Calculated properties

[CCSD(T)//ωB97X-D3(BJ)] Mn(CO)3⁺ + OH⁻ channel in the electron-impact ion-pair dissociation of gas-phase Mn(OH)(CO)3 (remark: not checked against measurements; some of this molecule's thresholds have a large triples correction): 0 K thermochemical limit for the reaction = 9.53 eV
[PBE0-D3(BJ)//ωB97X-D3(BJ)] gas-phase DEA pathway from Fe(OAc)3 to the fragment anion OAc⁻ and its neutral counterpart Fe(OAc)2 (remark: not checked against measurements): 0 K thermochemical limit for the reaction = -0.25 eV
[PBE0-D3(BJ)//ωB97X-D3(BJ)] gas-phase dissociative electron attachment e⁻ + Hf(GeH3)(NMe2)3 → Hf(NMe2)3 + GeH3⁻ (remark: not checked against measurements): 0 K thermochemical limit for the reaction = 1.54 eV
[ωB97M-V//ωB97X-D3(BJ)] gas-phase dissociative electron attachment e⁻ + YCp2H → YCp2 + H⁻ (remark: not checked against measurements): 0 K thermochemical limit for the reaction = 2.52 eV
[ωB97M-V//ωB97X-D3(BJ)] gas-phase dissociative ionization e⁻ + CoCp(NMe3) → CoCp + NMe3⁺ + 2 e⁻ (remark: not checked against measurements): 0 K thermochemical limit for the reaction = 9.09 eV
[ωB97M-V//ωB97X-D3(BJ)] gas-phase dissociative electron attachment e⁻ + TaCl5(NCMe) → TaCl4(NCMe)⁻ (rearranged) + Cl, NCMe: acetonitrile (remark: not checked against measurements): 0 K thermochemical limit for the reaction = 0.81 eV
[CCSD(T)//ωB97X-D3(BJ)] gas-phase dissociative ionization e⁻ + LaCl2(OSiMe3) → LaCl2 + OSiMe3⁺ (rearranged) + 2 e⁻ (remark: not checked against measurements): 0 K thermochemical limit for the reaction = 11.88 eV
[CCSD(T)//ωB97X-D3(BJ)] gas-phase dissociative ionization e⁻ + SbH2(NHtBu) → SbH(NHtBu) + H⁺ + 2 e⁻ (remark: not checked against measurements): 0 K thermochemical limit for the reaction = 16.27 eV
[r2SCAN-D4//ωB97X-D3(BJ)] the gas-phase dissociative electron attachment e⁻ + IrCp(vtms) → Ir(vtms)⁻ + Cp, vtms: vinyltrimethylsilane (remark: not checked against measurements): 0 K thermochemical limit for the reaction = 3.18 eV
[CCSD(T)//ωB97X-D3(BJ)] gas-phase dissociative electron attachment e⁻ + MgH(NEt2) → MgH⁻ + NEt2 (remark: not checked against measurements): 0 K thermochemical limit for the reaction = 2.30 eV
[r2SCAN-D4//ωB97X-D3(BJ)] gas-phase ion-pair formation e⁻ + La(NHMe)3 → La(NHMe)2⁺ (rearranged) + NHMe⁻ + e⁻ (remark: not checked against measurements): 0 K thermochemical limit for the reaction = 7.82 eV
[PBE0-D3(BJ)//ωB97X-D3(BJ)] the gas-phase dissociative electron attachment e⁻ + Ti(OMe)4(OMe2) → Ti(OMe)4⁻ + Me2O (remark: not checked against measurements): 0 K thermochemical limit for the reaction = -0.03 eV
[ωB97M-V//ωB97X-D3(BJ)] gas-phase dissociative ionization e⁻ + Cu(nacnac)(PF3) → Cu(nacnac) + PF3⁺ + 2 e⁻, nacnac: N,N'-dimethyl-2,4-pentanediiminato (remark: not checked against measurements): 0 K thermochemical limit for the reaction = 12.58 eV
[r2SCAN-D4//ωB97X-D3(BJ)] gas-phase ion-pair formation e⁻ + Y(NH2)(OEt)2 → Y(OEt)2⁺ + NH2⁻ + e⁻ (remark: not checked against measurements): 0 K thermochemical limit for the reaction = 8.63 eV
[r2SCAN-D4//ωB97X-D3(BJ)] gas-phase dissociative electron attachment e⁻ + HfCl3(hmds) → HfCl2(hmds) + Cl⁻, hmds: bis(trimethylsilyl)amido (remark: not checked against measurements): 0 K thermochemical limit for the reaction = 1.66 eV
[PBE0-D3(BJ)//ωB97X-D3(BJ)] the gas-phase dissociative electron attachment e⁻ + ZrH(vinyl)3 → Zr(vinyl)3⁻ (rearranged) + H (remark: not checked against measurements; a ground state's spin is unsure): 0 K thermochemical limit for the reaction = 2.50 eV
[CCSD(T)//ωB97X-D3(BJ)] the gas-phase dissociative ionization e⁻ + BMe2(OCH2CF3) → BMe2⁺ + OCH2CF3 + 2 e⁻ (remark: not checked against measurements): 0 K thermochemical limit for the reaction = 12.05 eV
[ωB97M-V//ωB97X-D3(BJ)] gas-phase dissociative ionization e⁻ + PtMe2(PMe3) → PtMe(PMe3) + CH3⁺ + 2 e⁻ (remark: not checked against measurements): 0 K thermochemical limit for the reaction = 12.05 eV
[B2GP-PLYP-D3(BJ)//ωB97X-D3(BJ)] gas-phase dissociative ionization e⁻ + BH(iPr)2 → B(iPr)2 + H⁺ + 2 e⁻ (remark: not checked against measurements): 0 K thermochemical limit for the reaction = 17.93 eV
[r2SCAN-D4//ωB97X-D3(BJ)] the gas-phase dissociative ionization e⁻ + BMe2(CH2Ph) → BMe2 + CH2Ph⁺ + 2 e⁻ (remark: not checked against measurements): 0 K thermochemical limit for the reaction = 10.87 eV
[PBE0-D3(BJ)//ωB97X-D3(BJ)] gas-phase dissociative ionization e⁻ + SeMe(OtBu) → SeMe + OtBu⁺ (rearranged) + 2 e⁻ (remark: not checked against measurements): 0 K thermochemical limit for the reaction = 8.09 eV
[B2GP-PLYP-D3(BJ)//ωB97X-D3(BJ)] the gas-phase dissociative electron attachment e⁻ + Pd(OH)(dmap) → Pd(OH)⁻ + dmap, dmap: 1-dimethylamino-2-propoxo (remark: not checked against measurements): 0 K thermochemical limit for the reaction = 1.82 eV
[B2GP-PLYP-D3(BJ)//ωB97X-D3(BJ)] gas-phase dissociative ionization e⁻ + PtCp2 → PtCp⁺ + Cp + 2 e⁻ (remark: not checked against measurements; a ground state's spin is unsure): 0 K thermochemical limit for the reaction = 10.68 eV
[B2GP-PLYP-D3(BJ)//ωB97X-D3(BJ)] gas-phase ion-pair formation e⁻ + BMe2(dmae) → BMe(dmae)⁺ + CH3⁻ + e⁻, dmae: 2-dimethylaminoethoxo (remark: not checked against measurements): 0 K thermochemical limit for the reaction = 7.71 eV